Computed values

Calculations on Ba6TiO8 in Fm-3m with DFT (r2SCAN) yield a bulk modulus of 83 GPa.
With PET-MAD-S 1.6 (machine-learned potential), we obtain for Ba2IrCuCd4 in Amm2 a bulk modulus of 38 GPa.
Calculations on bismuth antimonide in R3m with vdW-DF-C09 yield a bulk modulus of 40 GPa.
With DFT (r2SCAN), we obtain for NbW2 in Fd-3m a bulk modulus of 258 GPa.
Calculations on Ta2AuAl in I4/mmm with DFT (PBEsol) yield a bulk modulus of 194 GPa.
Calculations on Ba4MgZn3Ge4 in Imm2 with DFT (PBEsol) yield a bulk modulus of 42 GPa.
Calculations on Ba2MgZnN in P4/mmm with hybrid DFT (HSE06) yield a bulk modulus of 37 GPa.
With SevenNet-0 (machine-learned potential), we obtain for neptunium trifluoride in P63/mmc a bulk modulus of 114 GPa.
With DFT (PBEsol), we obtain for Pd3Au in Cmmm a bulk modulus of 197 GPa.
With EAM (force field), we obtain for TiTaCo3Cu in R3m a bulk modulus of 172 GPa.
With DFT (PBEsol), we obtain for TaIr3 in Pmmn a bulk modulus of 350 GPa.
Calculations on AgAu3Sb in C2/c with DFT (r2SCAN) yield a bulk modulus of 101 GPa.
With PET-OMat-S (machine-learned potential), we obtain for TiNbAu8Ag2 in P4/mmm a bulk modulus of 128 GPa.
With DFT (PBEsol), we obtain for Ru3Ni in Pmm2 a bulk modulus of 318 GPa.
Calculations on C18H14N2O2S2 in P21/c with r2SCAN+D3(BJ) yield a bulk modulus of 14 GPa.
Calculations on ZnPd2In in P4/mmm with PET-OMat-S (machine-learned potential) yield a bulk modulus of 123 GPa.